We ran PBEsol on NbO6Pb2Sc (Amm2) (-1.5% biaxial strain parallel to (001), zero out-of-plane strain) and found that its orientationally averaged effective hole mass (harmonic average) is 0.533 m₀, its strain energy per atom is 6.356 meV per atom and its mean in-plane normal stress in the tension-positive convention is -4.937 GPa.
When Se3SnTl2 (P-1) (lattice fixed to that of K2SnSe3) is calculated with LDA (remark: doubtful), the orientationally averaged effective hole mass (harmonic average) is 0.462 m₀.
When SnO2 (P3221) is calculated with LAK (remark: doubtful), the orientationally averaged effective hole mass (harmonic average) is 4.193 m₀.
In the lab, unstrained CdS (wurtzite, zincblende) shows a hole mass of 0.8 m_e (300 K). When zincblende cadmium sulfide (F-43m) (biaxially strained by +3% in the (111) plane) is calculated with PBE, the orientationally averaged effective hole mass (harmonic average) is 0.341 m₀, the strain energy per atom is 13.23 meV per atom and the mean in-plane normal stress in the tension-positive convention is 2.680 GPa.